First-principles data

## Ga6N5P in R3
r²SCAN+D4 results
calculated widest gap near the Fermi level: 1.594 eV
calculated gap between filled and empty levels: 1.594 eV

## Cd2S6SeZn5 in R3m
SCAN0 results
calculated widest gap near the Fermi level: 2.740 eV
calculated gap between filled and empty levels: 2.740 eV

## Cd2SSe2Zn in P3m1, neutral S vacancy (V_S) (next to 1 Cd and 3 Zn), 36-atom simulation cell
hybrid DFT (HSE06) results
calculated widest gap near the Fermi level: 1.676 eV
calculated gap between filled and empty levels: 1.676 eV

## CuSbSe3Sn in P2_1/m, neutral Sb vacancy (V_Sb), 24-atom simulation cell
hybrid DFT (HSE06) results
calculated widest gap near the Fermi level: 0.229 eV
calculated gap between filled and empty levels: 0.000 eV

## HgZn4SeTe4 in R3m
hybrid DFT (HSE06) results
calculated widest gap near the Fermi level: 0.823 eV
calculated gap between filled and empty levels: 0.823 eV

## inverse perovskite GeOSr3 in Pnma, Sb dopant on a Ge site (Sb_Ge), 25% Sb-doped
hybrid DFT (HSE06) results
calculated widest gap near the Fermi level: 0.463 eV
calculated gap between filled and empty levels: 0.000 eV

## ordered In0.75Al0.25P0.5As0.5 in C2, neutral Al vacancy (V_Al), 32-atom simulation cell
hybrid DFT (HSE06) results
calculated widest gap near the Fermi level: 1.079 eV
calculated gap between filled and empty levels: 0.000 eV

## ordered ZnS0.75Se0.25 in P6_3mc, P dopant on a Se site (P_Se), 1 out of 6
DFT (r2SCAN) results
calculated widest gap near the Fermi level: 1.896 eV
calculated gap between filled and empty levels: 0.000 eV

## ramsdellite O2Ti, Lu dopant on a Ti site (Lu_Ti), 1 out of 8
hybrid DFT (HSE06) results
calculated widest gap near the Fermi level: 2.433 eV
calculated gap between filled and empty levels: 2.433 eV
net spin moment of the cell: 1 μB
largest spin moment on one atom: 0.739 μB
expt.: undoped O2Ti (anatase, I41/amd): band gap = 3.25 eV

## Fe2O5Ti in C2/c
hybrid DFT (HSE06) results
calculated widest gap near the Fermi level: 3.463 eV
calculated gap between filled and empty levels: 3.463 eV
largest spin moment on one atom: 4.037 μB
expt.: Fe2O5Ti (Cmcm): band gap = 2.18 eV

## monoclinic Y2O3 in C2/m, As substituting for O (site 5 of 5), 1 in 18
DFT (r2SCAN) results
calculated widest gap near the Fermi level: 2.231 eV
calculated gap between filled and empty levels: 0.829 eV
expt.: undoped Y2O3 (Ia-3): band gap = 5.6 eV (approximate)

## anti-bixbyite Mg3N2, Ga dopant on a Mg site (Ga_Mg), 1 out of 24
hybrid DFT (HSE06) results
calculated widest gap near the Fermi level: 2.447 eV
calculated gap between filled and empty levels: 0.000 eV
expt.: undoped Mg3N2 (anti-bixbyite, Ia-3): band gap = 2.8 eV